{"formula": "B2 MnV", "xc": "SCAN", "density of states within about 0.2 eV of the Fermi level [states/eV per atom]": 0.243, "mean Fermi velocity [10⁵ m/s]": 6.251}
{"formula": "Co3In2", "sg": "P-3m1", "xc": "PBE", "remark": "not the ground state", "net moment [μB/atom]": 0.77}